Calculated properties

transition-state theory on r2SCAN+rVV10 predicts that the etch step (*O)3Si(NH2) + H2O(g) → (*O)3Si(OH) + NH3(g) (H2O replacing NH2) on SiO2(101) surface in the α-cristobalite phase with a silanol number of 4.9 OH/nm² (single silanols) (1.63 nm² surface cell) (remark: this method missed its lab check on barriers) has a log10(r/s⁻¹) for barrier crossing per vacant site from the gas at 1 Torr and 250 °C of -4.1, a log10(r/s⁻¹) for barrier crossing per vacant site from the gas at 1 Torr and 600 °C of -1.3, a log10 of the rate constant in s⁻¹ for reaction from the adsorbed state at 25 °C of -9.8, a log10 of the rate constant in s⁻¹ for reaction from the adsorbed state at 250 °C of 0.2 and a log10 of the rate constant in s⁻¹ for reaction from the adsorbed state at 600 °C of 5.5.

transition-state theory on r2SCAN+rVV10 gives the etch step (*Si)2(*SiF)GeF + HF(g) → (*Si)(*SiF)GeF2 + *SiH (HF breaking the Ge-Si back bond) on Si0.5Ge0.5(100)-(2×1) with one F per dimer atom (initial first coordination shell of one Ge: F at 1.74 Å and Si at 2.40, 2.41, 2.46 Å, in-plane cell area 1.22 nm²) (remark: this method missed its lab check on barriers; one random arrangement of the alloy) a log10(rate/s⁻¹) per free site, from the gas at 1 Torr and 25 °C of -16.7, a log10(rate/s⁻¹) per free site, from the gas at 1 Torr and 250 °C of -8.3, a log10(rate/s⁻¹) per free site, from the gas at 1 Torr and 600 °C of -3.7, a log10 of the rate constant (s⁻¹) from the adsorbed state at 25 °C of -15.9, a log10 of the rate constant (s⁻¹) from the adsorbed state at 250 °C of -3.6 and a log10 of the rate constant (s⁻¹) from the adsorbed state at 600 °C of 2.9.